compound; space group; method; remark; formation energy [eV per atom]; measured
ordered GaTe0.5Se0.5; P-6m2; rVV10; -; -0.42; -
HgSnBi2; I-42d; PET-OMat-S (machine-learned potential); -; 0.14; -
AgBiS2; P-4m2; LDA; doubtful: it includes the strain energy of another functional's geometry; -0.14; AgBiS2 (phase not stated): formation enthalpy = -118.6 kJ/mol (298 K, EMF)
Ba3MoO6; R-3; HSE06; -; -2.56; -
Sr2PtP; Amm2; vdW-DF2; -; -1.12; -
LaCo2Ga2; I4/mmm; r²SCAN; -; -0.33; -
MgYNS; P4/mmm; r²SCAN; -; -1.61; -
GePtO4; I4_1md; vdW-DF-C09; doubtful: it includes the strain energy of another functional's geometry; -1.30; -
AgIn4Sb; C2/m; TM; doubtful: it includes the strain energy of another functional's geometry; 0.06; -
MgLiTe2; Amm2; GGA-PBEsol; -; -0.63; -
Ir3CuAl4; P4/mmm; GGA-PBEsol; -; -0.76; -
In3Ga2Al2P7; I-4m2; TPSS; doubtful: it includes the strain energy of another functional's geometry; -0.37; -